DFT results

With r2SCAN+rVV10, we obtain for monoclinic (P21/c) HfO2 with Al on 12.5% of the cation sites and compensating vacancies on 3.12% of the O sites, with the dopants clustered on neighbouring sites (stress-free, Hf28Al4O62 cell) a mean Bader charge on Al atoms of 2.59 e, a mean Bader charge on Hf atoms of 2.72 e and a mean Bader charge on O atoms of -1.39 e.

Calculations on wurtzite AlN alloyed with Sc at 8.33% of the cation sites ((0001) film, εxx = εyy = -1%, single SQS cell (Al44Sc4N48)) with r2SCAN+rVV10 yield a mean Bader charge on Al atoms of 2.50 e, a mean Bader charge on Sc atoms of 1.88 e and a mean Bader charge on N atoms of -2.45 e.

Calculations on non-polar orthorhombic (Pbcn) HfO2 with Al on 12.5% of the cation sites, Ge on 6.25% of the cation sites and compensating vacancies on 3.12% of the O sites (stress-free, one quasi-random Hf26Al4Ge2O62 cell) with r2SCAN+rVV10 yield a mean Bader charge on Al atoms of 2.59 e, a mean Bader charge on Hf atoms of 2.73 e, a mean Bader charge on Ge atoms of 2.50 e and a mean Bader charge on O atoms of -1.39 e.

With r2SCAN+rVV10, we obtain for zinc blende Al0.75Sc0.25N with In on 8.33% of the cation sites (stress-free, one quasi-random Al32Sc12In4N48 cell) a mean Bader charge on Al atoms of 2.48 e, a mean Bader charge on Sc atoms of 1.87 e, a mean Bader charge on In atoms of 1.49 e and a mean Bader charge on N atoms of -2.25 e.

With r2SCAN+rVV10, we obtain for rock salt Al0.75Sc0.25N with compensating vacancies on 4.17% of the cation sites and compensating vacancies on 4.17% of the N sites (relaxed lattice parameters and positions (zero stress), one Al34Sc12N46 SQS, no configurational averaging) a mean Bader charge on Al atoms of 2.52 e, a mean Bader charge on Sc atoms of 1.89 e and a mean Bader charge on N atoms of -2.35 e.

With r2SCAN+rVV10, we obtain for layered hexagonal AlN doped with 50 cat% In, held flat (relaxed lattice parameters and positions (zero stress), one Al24In24N48 SQS, no configurational averaging) a mean Bader charge on Al atoms of 2.50 e, a mean Bader charge on In atoms of 1.62 e and a mean Bader charge on N atoms of -2.06 e.

Calculations on the wurtzite polymorph of Al0.67Sc0.33N with 2.08 vacancies per 100 cation sites charge-balanced by 2.08 vacancies per 100 N sites (relaxed lattice parameters and positions (zero stress), one Al31Sc16N47 SQS, no configurational averaging) with r2SCAN+rVV10 yield a mean Bader charge on Al atoms of 2.49 e, a mean Bader charge on Sc atoms of 1.89 e and a mean Bader charge on N atoms of -2.29 e.

With r2SCAN+rVV10, we obtain for magnesium and hafnium co-doped AlN, rocksalt phase, at 16.7% and 16.7% of the cation sites, respectively (relaxed lattice parameters and positions (zero stress), one Al32Mg8Hf8N48 SQS, no configurational averaging) a mean Bader charge on Al atoms of 2.53 e, a mean Bader charge on Hf atoms of 2.39 e, a mean Bader charge on Mg atoms of 1.71 e and a mean Bader charge on N atoms of -2.37 e.

Calculations on wurtzite AlN with Ca on 4.17% of the cation sites and V on 2.08% of the cation sites (stress-free, one quasi-random Al45Ca2VN48 cell) with r2SCAN+rVV10 yield a mean Bader charge on Al atoms of 2.50 e, a mean Bader charge on Ca atoms of 1.42 e, a mean Bader charge on V atoms of 2.02 e and a mean Bader charge on N atoms of -2.44 e.

With r2SCAN+rVV10, we obtain for wurtzite Al0.75Sc0.25N alloyed with Ga at 8.33% of the cation sites ((0001) film, εxx = εyy = -3%, single SQS cell (Al32Sc12Ga4N48)) a mean Bader charge on Al atoms of 2.50 e, a mean Bader charge on Ga atoms of 1.64 e, a mean Bader charge on Sc atoms of 1.87 e and a mean Bader charge on N atoms of -2.27 e.

With r2SCAN+rVV10, we obtain for cation-deficient rocksalt Al0.75Sc0.25N with 12.5% Zr and 4.17% compensating vacancies on the cation sublattice (relaxed lattice parameters and positions (zero stress), one Al28Sc12Zr6N48 SQS, no configurational averaging) a mean Bader charge on Al atoms of 2.52 e, a mean Bader charge on Sc atoms of 1.89 e, a mean Bader charge on Zr atoms of 2.34 e and a mean Bader charge on N atoms of -2.24 e.

Calculations on wurtzite Al0.67Sc0.33N alloyed with Ga at 16.7% of the cation sites ((0001) film, εxx = εyy = +2%, single SQS cell (Al24Sc16Ga8N48)) with r2SCAN+rVV10 yield a mean Bader charge on Al atoms of 2.49 e, a mean Bader charge on Sc atoms of 1.89 e, a mean Bader charge on Ga atoms of 1.63 e and a mean Bader charge on N atoms of -2.15 e.